DFT results

formula, system, method, remark, result
monoclinic HfO2(-111) fluorinated to 18.3 F atoms/nm², "surface Hf atom (bonded to 3 O and 4 F, and to O of the adsorbate; 2.1 Å below the adsorbate-free surface's top heavy atom) beside intact adsorbed hexafluoroacetylacetone (enol), adsorbed at an areal density of 0.76/nm²", HSE06 ΔSCF on r2SCAN+rVV10 geometries, "its lab check passed, but had no case like this; the surface is metastable, as it has a lower form; a bond of the surface opens; less sure for a transition metal in a compound", XPS chemical shift of Hf 4f7/2 from the substrate component 1.16 eV
α-cristobalite SiO2 (101) with silanol number αOH = 4.9 nm⁻² (single silanols), "Hf atom (in H3HfO3; bonded to 3 O, and to 2 O of the surface) of the adsorbed product of the step O-HfCl(OH)2* + H2O → O-Hf(OH)3* + HCl (earlier: HfCl4 binds at O-H and loses Cl as HCl, then H2O replaces the grafted group's Cl with OH, releasing HCl (twice)), adsorbed at an areal density of 0.61/nm²", HSE06 ΔSCF on r2SCAN+rVV10 geometries, not checked against measurements; the product may have lower forms; less sure for a transition metal in a compound, Hf 4f7/2 chemical shift referenced to the hafnium atom bonded to 4 Cl in the free HfCl4 molecule -1.39 eV